Calculated properties

Compound & Space group & Theory & Remark & Mixing energy relative to Ba$_3$SiO$_5$ and Ca$_3$SiO$_5$ in the P$\bar{4}$3m structure [meV per atom] \\
\hline
BaCa2SiO5 & P-42m & r2SCAN+D4 & doubtful: the cell and its end members may not have kept one structure & 72.52 \\